When Al5Si (Cmmm) is calculated with DFT-PBEsol, the λ_ep is 0.662 and the average distance an electron travels between collisions at room temperature is 11.87 nm.
When NbNi2In (Fm-3m) is calculated with DFT-r2SCAN (remark: without LO-TO splitting), the ω_max(Γ) is 195 cm-1.
We ran DFT-HSE06 on SrAuAs (P-6m2) and found that its density of states within about 0.2 eV of the Fermi energy is 0.026 states/eV per atom.
When PtRh (R-3m) is calculated with DFT-HSE06, the V/N is 14.3 Å^3/atom.
When AlSiCN (P3m1) is calculated with PET-OMAD-S (machine-learned potential), the V/N is 10.4 Å^3/atom.
We ran PET-MAD-S 1.6 (machine-learned potential) on Zr2TaIr (Cmmm) and found that its maximum zone-centre phonon frequency ω_max of the modelled cell is 217.2 cm-1.
We ran r2SCAN+SOC on HfNb3C4 (Pm-3m) and found that its density of states within about 0.2 eV of the Fermi energy is 0.307 states/eV per atom.
We ran mBEEF on FrBiBr6 (R-3) (+2.25% biaxial (11-20) strain at constant perpendicular cell length) and found that its total energy per atom referenced to zero strain is 1.572 meV/atom and its ⟨σ_∥⟩ (tension positive) is 0.439 GPa.
When CuIn2 (Fm-3m) is calculated with DFT-r2SCAN, the softest optical mode frequency at q = 0 (negative if unstable) is 122.4 cm-1.
When Cu2Ga2STe3 (C2) is calculated with DFT-HSE06, the V/N is 25.2 Å^3/atom.
When PtGeSi (P-62m) is calculated with vdW-DF3-opt1, the density of states within about 0.2 eV of the Fermi energy is 0.347 states/eV per atom.
We ran r2SCAN+rVV10 on Co3Pt (Pm-3m) and found that its ΔH_f is -0.10 eV atom⁻¹.
We ran DFT-r2SCAN on AlBN2 (P3m1) (at 10 gigapascals) (remark: without LO-TO splitting) and found that its ω_max(Γ) is 1055 cm-1.
When In3GaP2As2 (P3m1) is calculated with PET-MAD-S 1.6 (machine-learned potential), the ΔH_f is -0.37 eV atom⁻¹.
When BaCoNiAs2 (I-4m2) is calculated with DFT-HSE06 (remark: doubtful: it relaxed to a cell whose proportions differ from the given one's by over 8%), the V/N is 20.4 Å^3/atom.
We ran HSE06+D3(BJ) on ScLuTe3 (Cmc21) and found that its electron band mass is 0.54 mₑ.
We ran Stillinger-Weber (force field) on CdHgZn3Se5 (Imm2) and found that its V/N is 24.7 Å^3/atom.
When KNa2AuSe2 (Pnnm) is calculated with DFT-HSE06, the softest optical mode frequency at q = 0 (negative if unstable) is 33.83 cm-1.
When SrZn2Al2 (P4/mmm) is calculated with DFT-r2SCAN (remark: without LO-TO splitting), the ω_max(Γ) is 282 cm-1.
We ran HISS on Be2Cd2STe3 (Pmm2) (remark: without LO-TO splitting) and found that its ω_max(Γ) is 510 cm-1.
We ran DFT-HSE06 on Hf4FeNi (P4/mmm) and found that its V/N is 17.8 Å^3/atom.
When Pb2BeS3 (Immm) is calculated with DFT-PBEsol, the ΔH_f is -0.43 eV atom⁻¹.
We ran DFT-PBEsol on BaPdZn2Sn (Imm2) (at 2 gigapascals) and found that its softest optical mode frequency at q = 0 (negative if unstable) is -44.58 cm-1.
When VRuPtAu (Pmmm) is calculated with PBEsol+DMFT, the maximum long-time d-shell magnetic moment in the paramagnetic phase is 0.713 μB, the highest instantaneous on-site magnetic moment of the d electrons is 1.997 μB and the QP mass enhancement is 1.529.